{"formula": "Cl6CuGeTl2", "sg": "Fm-3m, No. 225", "xc": "r2SCAN meta-GGA", "E_f [eV/atom]": -1.0}
{"formula": "Ca2Ge4Ni3Pd", "sg": "P-4m2, No. 115", "xc": "r2SCAN meta-GGA", "E_f [eV/atom]": -0.6}
{"formula": "C6H4N8O3", "sg": "C2/c, No. 15", "xc": "r2SCAN+rVV10", "E_f [eV/atom]": 0.1}
{"formula": "Ba2UO2N2", "sg": "I4/mmm", "xc": "r2SCAN meta-GGA", "E_f [eV/atom]": -2.3}
{"formula": "O7SrTl2V2", "sg": "R32, No. 155", "xc": "r2SCAN meta-GGA", "E_f [eV/atom]": -2.4}
{"formula": "Rh5Sc6Ti", "sg": "Cmmm, No. 65", "xc": "r2SCAN meta-GGA", "E_f [eV/atom]": -0.8}
{"formula": "Nb3RhSe6", "sg": "P6_322, No. 182", "xc": "r2SCAN meta-GGA", "E_f [eV/atom]": -0.9}
{"formula": "N14O2Pa9", "sg": "P-3, No. 147", "xc": "r2SCAN meta-GGA", "E_f [eV/atom]": -2.1}